Computed values

We ran r²SCAN ΔSCF on r²SCAN+rVV10 geometries on a Hf atom (bonded to 4 Cl, and to 2 O of the surface) of intact adsorbed HfCl4 on clean (-111)-oriented monoclinic HfO2 surface (surface coverage 0.76 nm⁻²) (remark: its lab check passed, but had no case like this; partly dissociated, with a bond stretched by over 18%; less sure for a transition metal in a compound) and found that its Hf 4f7/2 binding energy shift relative to the substrate peak is 0.75 eV, its initial-state contribution to the Hf 4f7/2 core-level shift relative to the substrate peak is 0.73 eV and its Hf 4f7/2 core-level shift from the substrate line (final-state part only) is 0.02 eV.